Computed values

| Formula | Symmetry | Functional | Result |
|---|---|---|---|
| trigonal Hf3NbMn8 intermetallic | P3m1 | r2SCAN | highest spin moment in any atom-centred sphere 3.14 μB |
| tetragonal AmAsO4 (americium(III) arsenate) | I4_1/a | r2SCAN | highest spin moment in any atom-centred sphere 5.53 μB |
| orthorhombic cesium technetium fluoride CsTcF5 | Pmc2_1 | r2SCAN | highest spin moment in any atom-centred sphere 1.64 μB; mean spin splitting ⟨ΔEs⟩ of the filled bands (topmost 1 eV) 0.001 eV; mean spin splitting ⟨ΔEs⟩ of the empty bands (lowest 1 eV) 0.00 eV |
| rhombohedral yttrium magnesium rhodium oxide Y2MgRhO6 | R3 | r2SCAN | highest spin moment in any atom-centred sphere 0.53 μB |
| triclinic Ba2Co2As2N | P-1 | r2SCAN | highest spin moment in any atom-centred sphere 1.45 μB |
| CaLaFeSbO6 | P1 | r2SCAN+U | highest spin moment in any atom-centred sphere 3.43 μB |
| orthorhombic magnesium manganese selenide MgMn2Se3 | Immm | r2SCAN | highest spin moment in any atom-centred sphere 4.40 μB |
| Ti2FeP | P21/m | r2SCAN | highest spin moment in any atom-centred sphere 1.67 μB |